Mg3ZnSi4As8 (P1) by DFT (PBEsol) → volume per atom 22.9 Å3/atom
Nb3Cu2 (I4/mmm) by DFT (r2SCAN) → volume per atom 15.6 Å3/atom